Calculated properties

| formula | space group | case | functional | remark | result |
|---|---|---|---|---|---|
| SiF$_3$-NHSiH$_3$ cluster model of silicon nitride at the third transition state of Si–N cleavage by HF(aq) | - | 6 further explicit waters, etchant at 1 mol/L, associative path; at this point: Si-O forms | ωB97M-V/SMD//B3LYP-D4 | - | WBI of the Si–N bond to the leaving group 0.56; IAO atomic charge at the Si centre 2.03 e; IAO-derived partial atomic charge on the N being displaced -0.97 e |
| θ-Al$_2$O$_3$ | - | migration of the carbon interstitial, path: the lowest for long-range travel along one line, charge -2 | r²SCAN | not checked against measurements | E$_m$(ΔV/V$_0$ = -1.5%, hydrostatic strain) 1.242 eV; E$_m$(ΔV/V$_0$ = +1.5%, hydrostatic strain) 1.390 eV; activation energy for migration under -2% biaxial strain in the (001) plane 1.025 eV; E$_m$ under [100] uniaxial stress at -1% strain 1.199 eV; E$_m$ under [100] uniaxial stress at +1% strain 1.436 eV |
| dissociation of adsorbed CH$_3$CH$_2$I to adsorbed C$_2$H$_5$ and I on Ir(111) with 3.1 preadsorbed acetylacetonate ligands per nm² | - | 1.61 nm² cell, acac: acetylacetonate | RPBE//rev-vdW-DF2 | the layer has a lower arrangement that the search missed; the layer rearranges into a higher form than its reference, and a lower one may exist; the search may have missed a lower arrangement of the layer; further bonds break past the saddle | transition-state energy relative to the gas-phase reactant 2.82 eV |
| MgO | Fm-3m | Hf on Mg's site, charge +1, spin 1/2, about D4h symmetry, nucleus: O with 1 Hf at 2.08 Å and 5 Mg at 2.14 to 2.17 Å, 2.08 Å from the atom with the most spin, mean of 2 alike | r²SCAN on HSE06 geometries | in a test radical the isotropic part was over 25% off the all-electron value | isotropic hyperfine interaction with the oxygen-17 nucleus 0.97 MHz; ¹⁷O dipolar hyperfine coupling T (A∥ = a$_{iso}$ + 2T) -0.71 MHz |
| second intermediate (INT2) in Si-N bond cleavage by HF$_2$⁻(aq) in silicon nitride represented by the cluster SiF$_3$-NHSiH$_3$ | - | 2 further explicit waters, etchant at 1 mol/L, associative path; at this point: adduct | ωB97M-V/SMD//B3LYP-D4 | - | WBI of the Si–N bond to the leaving group 0.59; IAO atomic charge at the Si centre 2.04 e; IAO-derived partial atomic charge on the N being displaced -1.04 e |
| solution-phase reaction [Ge(C$_2$O$_4$)(OH)$_3$(H$_2$O)]⁻ + C$_2$H$_2$O$_4$ ⇌ [Ge(C$_2$O$_4$)$_2$(OH)(H$_2$O)]⁻ + 2 H$_2$O in water | - | ligand, in any protonation state: oxalate | r²SCAN-D4/SMD//B3LYP-D4 with no outer waters | not checked against measurements, and ωB97M-V/SMD's mean absolute error on binding constants is 9.3 log units | decadic logarithm of K$_{eq}$ at 25 °C 8.6 |
| a-HfO$_2$ (6.7 OH/nm²) | - | band of the bend of OH bonded to two Hf (the highest in wavenumber of 3 such; one mode per cell) at the reacting site before the step O-H* + SiMe3(NMe2) → O-SiMe3* + HNMe2, computational cell 1.2 nm² in area | GGA-PBEsol | not checked against measurements; one small patch, and a learned potential made the glass | infrared band strength per cell for out-of-plane polarisation 6.7 km/mol |
| α-BeO | - | boron-for-beryllium substitution paired with hydrogen in an interstitial position, charge -2, atom: Be with 3 O at 1.56 to 1.71 Å, 1 B at 1.85 Å and 1 Be at 2.09 Å, 1.9 Å from the defect | r²SCAN | - | ground-state partial charge on beryllium from Bader analysis 1.67 e; shift in the QTAIM atomic charge of Be from its value in the defect-free crystal -0.05 e |
| In-Ga-Zn oxide (amorphous, 5:1:6 metal atomic ratio) | - | In atom (bonded to 5 O; to 4 O without the defect; 2.86 Å from the defect) at an O vacancy holding two H (charge 0; as one H on metal and a hydroxyl; the missing O was bonded to 2 In and 1 Ga; nearest metals Ga at 1.9 Å, In at 2.3 Å, In at 2.5 Å, Zn at 3.2 Å and Zn at 3.8 Å) | r²SCAN | not checked against measurements; a learned potential made the glass; it may ionize in a larger cell; with the core hole its sign may differ | initial-state In 1s core-level shift (CLS) from the mean In binding energy in the defect-free film 0.41 eV; change in the atom's initial-state In 1s binding energy on introducing the defect -0.14 eV |
| In-Ga-Zn oxide (amorphous, 3:1:2 metal atomic ratio) | - | O atom (bonded to 1 In and 2 Ga; 2.58 Å from the defect) at interstitial H (charge -1; as a hydroxyl; nearest metals Zn at 2.4 Å, Zn at 2.5 Å, Ga at 2.9 Å, Ga at 3.2 Å and In at 3.3 Å) | HSE06 on r²SCAN geometries | such values missed their lab check; a learned potential made the glass; it may ionize in a larger cell; metals trap two of the electrons, and in HSE06 such forms are almost never as stable as charge +1; includes a lasting rearrangement of the glass | ¹⁷O quadrupole coupling constant (C_Q) 5.75 MHz |
| solid Ga(py)I3 | - | molecular crystal, SG P$\bar{1}$, 2 f.u./primitive cell | r²SCAN+rVV10//rev-vdW-DF2 | the same calculation in rev-vdW-DF2 missed its lab check on differences between like compounds; melting and decomposition are ignored; a very soft mode may overstate the entropy and pressure | log10 VP (Pa, 125 °C) 0.8 |
| transition state for diffusion of N into the Al-terminated γ-TiAl(110) surface | - | indices of the four-atom cell, the most weakly bound atom of an adsorbed layer of 4.4 N atoms/nm² (3 per cell), with the others left on the surface, between its most stable site up to 2.15 Å deep and that 2.15 to 5 Å deep | rev-vdW-DF2 | - | maximum displacement d$_{max}$ of any host atom in response to all N in the supercell 0.41 Å; energy needed to deform the host lattice to accommodate all N atoms in the cell 1.13 eV |
| outward diffusion of Cl at the Ti(0001) surface | - | 1.9 Cl atoms/nm², from its most stable site up to 2.15 Å deep to that on the surface | rev-vdW-DF2 | not checked against measurements; magnetic, but relaxed without spin | overall activation energy (no ZPE) 0.13 eV; barrier zero-point correction ΔZPE -0.02 eV; frequency factor at 300 °C 6.2e+12 s⁻¹ |
| the aqueous cleavage of the Si-Br bond of Si(SiH3)3-Br (a cluster model of silicon after a halogen's etch) by HF | - | 3 further explicit waters, etchant at 1 mol/L, associative path | DLPNO-CCSD(T)/CBS//B3LYP-D4 plus ωB97M-V/SMD solvation | this method missed its lab check | maximum Gibbs energy rise from the reactants or any minimum to a later transition state at 25 °C 43.8 kJ mol⁻¹; per-bond log10 TST rate (rate in s⁻¹) for 1 M etchant at T = 25 °C 5.1 |
| Pd substituting for one Si atom in the outermost layer of the Mo/Si-terminated tetragonal MoSi$_2$(110) surface | - | - | RPBE on rescaled rev-vdW-DF2 geometries | the same calculation in rev-vdW-DF2 missed its lab check on pure metals | reaction energy ΔE for host + Pd(s) → Pd-substituted host + Si(s) -0.36 eV; E$_{seg}$ (vs. equivalent site 4.5 Å deep, negative when this site is preferred) -2.63 eV |
| GaN(10$\bar{1}$0) surface with one NH$_2$ bonded to each topmost Ga atom and one H to each topmost N atom | - | reaction NH2* + H2O2 → OOH* + NH3 (surface group's replacement), simulation box cross-sectional area: 0.99 nm2 | transition-state theory on HSE06-D3(BJ)//r²SCAN+rVV10 | not checked against measurements | log10(k/s⁻¹) from the adsorbed state at 300 °C 3.9; log10(k/s⁻¹) from the adsorbed state at 400 °C 5.1 |
| W_2/TiO$_2$(110) (rutile, clean surface) | - | minimum-energy configuration found, non-reacted with the surface | HSE06+D3(BJ)//r²SCAN+rVV10 | the same calculation in r2SCAN+rVV10 missed its lab check; rests on an intact structure that is metastable against reacting with the surface; the program warned about an electronic state; depends on the slab's thickness | per-atom dissociation energy of the supported cluster into isolated adatoms 1.33 eV; detachment energy of one atom to an isolated adatom 2.67 eV |
| amorphous In-Zn-O with In:Zn = 1:1 | - | Zn atom (bonded to 4 O; 3.58 Å from the defect) at an O vacancy holding one H (charge +1; as H on metal; the missing O was bonded to 1 In and 2 Zn; nearest metals Zn at 1.7 Å, Zn at 1.9 Å, In at 2.2 Å, Zn at 3.3 Å and Zn at 3.5 Å) | LAK on r²SCAN geometries | such values missed their lab check; a learned potential made the glass | ⁶⁷Zn quadrupole coupling C_Q (eQV_zz/h) 23.6 MHz |
| Ir in place of one Si atom 0.5 Å below the Si-terminated tetragonal WSi2(112) surface | - | - | r²SCAN+rVV10 on rescaled rev-vdW-DF2 geometries | the same calculation in rev-vdW-DF2 missed its lab check on pure metals | reaction energy ΔE for host + Ir(s) → Ir-substituted host + Si(s) 0.12 eV; E$_{seg}$ (vs. equivalent site 4.4 Å deep, negative when this site is preferred) -2.43 eV |
| amorphous In-Ga-O with In:Ga = 1:2 | - | Ga atom (bonded to 4 O at 1.82 to 1.88 Å) (the higher in coupling of 2 such), non-defective cell, melt-quench realization 8 | HSE06 on r²SCAN geometries | such values missed their lab check; a learned potential made the glass | gallium-71 quadrupolar coupling C_Q 14.1 MHz |
| α-quartz O$_2$Si | P3$_2$21, no. 154 | aluminum-for-silicon substitution paired with a sulfur-for-oxygen substitution, lowest-energy structure taken separately for each charge | DD-r²SCAN | not checked against measurements | (+/0) defect level above the top of the valence band 3.28 eV; pressure derivative of the (+1/0) level position above the valence-band maximum 144 meV/GPa; pressure dependence of the (+1/0) level depth below E$_C$, d(E$_C$ − E$_T$)/dP -15 meV/GPa |
| A-type La$_2$O$_3$ | - | hafnium-for-lanthanum substitution paired with a lanthanum vacancy, charge -1, spin 1/2, about C1 symmetry, nucleus: La with 7 O at 2.35 to 2.77 Å, 2.5 Å from the atom with the most spin | HSE | this charge is never the stable one; not fully relaxed; the isotropic part lacks core polarization | lanthanum-139 principal hyperfine constant closest to zero 19.8 MHz; ¹³⁹La A-tensor principal component (intermediate in magnitude) 20.2 MHz; largest-magnitude principal value of the ¹³⁹La hyperfine tensor 70.6 MHz |
| diamond cubic Si | Fd$\bar{3}$m, no. 227 | carbon in an interstitial position paired with fluorine in an interstitial position, spin magnetic moments of 1 and 0 μB in charge states 0 and -1, respectively | DD-r²SCAN | - | mass-weighted displacement ΔQ between charge states 0 and -1 0.81 amu^½ Å; largest atomic displacement between the 0 and -1 charge states 0.05 Å |
| amorphous In-Ga-O with In:Ga = 2:1 | - | Ga atom (bonded to 6 O; 3.11 Å from the defect) at interstitial H (charge -1; as H on metal; nearest metals Ga at 1.8 Å, In at 1.9 Å, Ga at 2.5 Å, Ga at 2.9 Å and Ga at 3.1 Å) | r²SCAN | not checked against measurements; a learned potential made the glass; usually not the lowest form at this charge; without the cell's charged background, about 0.2 eV higher per unit of positive charge; with the core hole its sign may differ | initial-state Ga 1s core-level shift (CLS) from the mean Ga binding energy in the defect-free film -0.11 eV; change in the atom's initial-state Ga 1s binding energy on introducing the defect -0.22 eV |
| BP (F-43m) with 6.25% of the P atoms replaced by Te (2.7×10²¹ cm⁻³) | - | periodic dopants in the neutral charge state, lattice vectors of the r2SCAN-relaxed undoped host, spin-orbit effects omitted | r²SCAN | not checked against measurements | Fermi energy E$_F$ above the conduction-band minimum (CBM) 0.471 eV |
| (Ca, Si) co-doped layered hexagonal AlN with 16.7% Ca and 16.7% Si on the cation sites, layers held flat | - | in-plane lattice fixed to that of wurtzite (0001) at +3% biaxial strain, one Al$_{32}$Ca$_8$Si$_8$N$_{48}$ special quasirandom structure | r²SCAN+rVV10 | not checked against measurements | ΔE relative to the wurtzite film 312.3 meV per formula unit |
| ruthenium substituting for silicon at the Σ5 (310)[001] symmetric tilt grain boundary in fluorite NiSi$_2$ | - | 1 solute atom per 0.92 nm² | r²SCAN | not checked against measurements; may depend strongly on the coverage; the fracture surfaces are metastable; the cut leaves faces that lie above the crystal's plain ones | Rice-Wang embrittlement energy per solute atom, signed negative for embrittlers and positive for cohesion enhancers, solute not redistributed after cleavage 1.36 eV; segregation-induced change in ideal work of fracture per unit area, solute staying at its as-cleaved site 0.24 J/m²; surface segregation energy from a substitutional site in bulk NiSi$_2$, solute left at its as-cleaved site (negative if bound) 0.91 eV |
| a single Re adatom on bare InP(110) | - | including any reaction with the surface | r²SCAN+rVV10 | this method missed its lab check; it reacts with the surface, and a lower structure may well be missing | adsorption energy relative to the isolated gas-phase atom (positive = exothermic) 4.57 eV |
| thermal ALD of CuAl2 on Al/Cu-terminated θ-CuAl2(101) from [Cu(Me-amd)]2, then Al(CH3)3, then H2 | - | doses: 10 Pa for 2 s then 100 Pa for 10 s then 100 Pa for 10 s, with 5 s purges, Me-amd: N,N'-dimethylacetamidinate | a mean-field microkinetic model on r²SCAN+rVV10//rev-vdW-DF2 (worse than guessing on published processes) | this model missed its lab check; growth from the precursor alone may be false; the precursor already loosens a ligand as it lands; the model has no sink for the precursor's carbon, so any that stays limits growth; saturation is unsure, as dense layers rebuild the surface; growth, off the film's composition, with solid C favoured; the co-reactant alone keeps depositing its own metal; the cycles swing, perhaps falsely, and their mean is taken | net GPC (Al, 200 °C) 0.14 atoms/nm²; net GPC (Cu, 200 °C) 0.72 atoms/nm² |
| clean wurtzite ZnO(10$\bar{1}$0) slab | - | ordered monolayer of the carboxylic acid C3H6O2 (R-COOH → RCOO* + H*, R = ethyl, H* on a surface anion), coverage 3.98 molecules nm⁻², 2 per surface cell | rev-vdW-DF2 | this kind of calculation missed its lab check; such changes were mostly too negative | coating-induced vacuum level shift without band bending -0.66 eV |
| Ti(N(CH3)2)2Cl2 adsorbed on Si-terminated C54-TiSi2(111) precovered with 7.3 CH3 per nm² | - | slab area 1.36 × 10⁻¹⁴ cm² per cell | r²SCAN+rVV10//rev-vdW-DF2 | the same calculation in rev-vdW-DF2 missed its lab check on clean surfaces; the surface itself rearranges; the layer rearranges into a lower form than its reference; an adsorbed state may be short-lived; the layer has a lower arrangement that the search missed; may include a further rebuilding of the surface; it binds differently on the clean surface | change in adsorption energy relative to the clean surface (positive = weaker binding) 1.39 eV |
| cubic C | Fd$\bar{3}$m, no. 227 | arsenic at a substitutional site paired with a carbon self-interstitial, charge 0, spin 1/2, about Cs symmetry, nucleus: C with 3 C at 1.33 to 1.40 Å, part of the defect and with the most spin | HSE | its atoms moved far from the named sites | ¹³C Fermi contact term a 80.4 MHz; b(¹³C) (where A∥ = a + 2b) 78.9 MHz; Voronoi spin population of the atom 0.661 electrons; N$_s$↑ − N$_s$↓ in the atom's PAW sphere 0.025 electrons; site-projected net spin of p character (PAW sphere) 0.425 electrons |